AlFrTe2 (C2/c, #15) | r2SCAN+rVV10 shifted to the HSE06 gap | refractive index n at 589 nm for polarisation normal to (100): 2.31 | refractive index along the b axis at 589 nm: 2.36 | RI at 589 nm (along c): 2.46
CrO3Rb2 (C2/c, #15) | r2SCAN+U shifted to the HSE06 gap | real part of the refractive index at 589 nm with the electric field 21° off the a axis: 1.77 | refractive index along the b axis at 589 nm: 1.91 | refractive index (589 nm, 27° from c): 1.92
H3Rb (R3m, #160) | r2SCAN shifted to the HSE06 gap | refractive index at 589 nm (E ⊥ c): 1.55 | RI at 589 nm (along c): 1.69
BiKMg (P4/nmm, #129) | r2SCAN shifted to the HSE06 gap+SOC | refractive index at 589 nm (E ⊥ c): 3.65 | RI at 589 nm (along c): 3.47
rhombohedral AlNdO3 | r2SCAN shifted to the HSE06 gap | refractive index at 589 nm (E ⊥ c): 2.03 | RI at 589 nm (along c): 2.00
KCaAsO4 (Cmcm) | r2SCAN shifted to the HSE06 gap | a-axis refractive index at 589 nm: 1.67 | refractive index along the b axis at 589 nm: 1.71 | RI at 589 nm (along c): 1.68
AgBa8Bi5 (I-4, #82) | r2SCAN shifted to the HSE06 gap+SOC | refractive index at 589 nm (E ⊥ c): 3.05 | RI at 589 nm (along c): 3.18
AsCeLaO2 (I4mm, #107) | r2SCAN shifted to the HSE06 gap+SOC | refractive index at 589 nm (E ⊥ c): 1.91 | RI at 589 nm (along c): 1.94
HO3PoRb (P-1, #2) | r2SCAN shifted to the HSE06 gap | n (λ = 589 nm, E at 13° to b): 1.84 | real part of the refractive index at 589 nm with the electric field 43° off the a axis: 1.95 | real part of the refractive index at 589 nm with the electric field 47° off the a axis: 1.97
F6K3Pd (P2_1/c, #14) | r2SCAN shifted to the HSE06 gap | refractive index along the b axis at 589 nm: 1.52 | refractive index at 589 nm nearly parallel to a*: 1.53 | refractive index (589 nm, 8° from c): 1.54
Ac2Mn2O3Se2 (I4/mmm, #139) | r2SCAN shifted to the HSE06 gap | refractive index at 589 nm (E ⊥ c): 2.42 | RI at 589 nm (along c): 2.33
AcAl2CrO6 (C2/c) | r2SCAN+U shifted to the HSE06 gap | real part of the refractive index at 589 nm with the electric field 7° off the a axis: 1.85 | refractive index along the b axis at 589 nm: 1.88 | refractive index n for 589 nm light polarised almost normal to the a–b plane: 1.88
C12H10N2S2 (P2_1, #4) | r2SCAN+rVV10 shifted to the HSE06 gap | real part of the refractive index at 589 nm with the electric field 10° off the a axis: 1.88 | refractive index along the b axis at 589 nm: 1.89 | refractive index (589 nm, 18° from c): 2.04
BaLaAuTe3 (Pnma) | r2SCAN+rVV10 shifted to the HSE06 gap | a-axis refractive index at 589 nm: 3.53 | refractive index along the b axis at 589 nm: 3.60 | RI at 589 nm (along c): 3.53
C10H13ClN2O3S (P2_1, #4) | r2SCAN+rVV10 shifted to the HSE06 gap | real part of the refractive index at 589 nm with the electric field 44° off the a axis: 1.63 | refractive index along the b axis at 589 nm: 1.74 | refractive index (589 nm, 34° from c): 1.80
C16H12Mn3N2O16 (P-1, #2) | r2SCAN+rVV10 shifted to the HSE06 gap | real part of the refractive index at 589 nm with the electric field 21° off the a axis: 1.62 | n (λ = 589 nm, E at 52° to b): 1.90 | refractive index (589 nm, 30° from c): 1.94
Au3KRb2Sb2 (R-3m, #166) | r2SCAN+rVV10 shifted to the HSE06 gap | refractive index at 589 nm (E ⊥ c): 4.26 | RI at 589 nm (along c): 4.30
C14H18ClN3O4 (P-1) | r2SCAN+rVV10 shifted to the HSE06 gap | real part of the refractive index at 589 nm with the electric field 30° off the a axis: 1.57 | n (λ = 589 nm, E at 38° to b): 1.91 | refractive index (589 nm, 52° from c): 2.29
La2O11Te4 (C2/c, #15) | r2SCAN shifted to the HSE06 gap | refractive index (589 nm, 47° from c): 1.97 | refractive index along the b axis at 589 nm: 2.11 | real part of the refractive index at 589 nm with the electric field 31° off the a axis: 2.21
BBrO3Sr2 (P-3m1, #164) | r2SCAN shifted to the HSE06 gap | refractive index at 589 nm (E ⊥ c): 1.74 | RI at 589 nm (along c): 1.72
C12H11NO3 (P-1, #2) | r2SCAN+rVV10 shifted to the HSE06 gap | n (λ = 589 nm, E at 19° to b): 1.55 | refractive index at 589 nm nearly parallel to a*: 1.95 | refractive index (589 nm, 30° from c): 2.15
AsCaCs (P4/nmm, #129) | r2SCAN+rVV10 shifted to the HSE06 gap | refractive index at 589 nm (E ⊥ c): 2.65 | RI at 589 nm (along c): 2.68
Na4O5U (I4/m, #87) | r2SCAN shifted to the HSE06 gap | refractive index at 589 nm (E ⊥ c): 1.88 | RI at 589 nm (along c): 1.80
F6FrRh (R-3, #148) | r2SCAN shifted to the HSE06 gap | refractive index at 589 nm (E ⊥ c): 1.77 | RI at 589 nm (along c): 1.69